Calculated properties

compound, system, functional, remark, result
MoO₂_ad on the Si termination of tetragonal MoSi₂(112) already bearing O adatoms at an areal density of 12.1 nm⁻², 1.24 nm² cell, rev-vdW-DF2, "the surface itself rearranges; the layer rearranges into a higher form than its reference, and a lower one may exist; the layer has a lower arrangement that the search missed; may include a further rebuilding of the surface", shortest bond from adsorbate Mo to surface Si 2.41 Å; shortest bond from adsorbate Mo to surface Mo 3.41 Å; shortest bond from adsorbate O to surface Si 1.69 Å; longest Mo-O bond length within the adsorbate 1.90 Å
Mo(cyclo[CCHCHCHCH])Cp adsorbed on Si-terminated Mo3Si(110), -, rev-vdW-DF2, -, shortest bond from adsorbate Mo to surface Si 2.49 Å; shortest bond from adsorbate Mo to surface Mo 2.88 Å; shortest bond from adsorbate C to surface Mo 2.35 Å; shortest bond from adsorbate C to surface Si 2.00 Å; longest Mo-C bond length within the adsorbate 2.37 Å; longest C-C bond length within the adsorbate 1.50 Å